With rev-vdW-DF2, we obtain for the band of the O-H stretch of weakly hydrogen-bonded OH bonded to Si (the lower in wavenumber of 2 such; one mode per cell) at the reacting site after the step O-MoOCl3* + H → O-MoOCl2* + HCl (earlier: MoOCl4 binds at O-H and loses Cl as HCl) on low-cristobalite SiO2(101) (single-silanol coverage: 4.9 nm⁻²) (computational cell 1.6 nm² in area) (remark: not checked against measurements; the product may have lower forms) an infrared intensity (per cell, field normal to the surface) of 120 km/mol.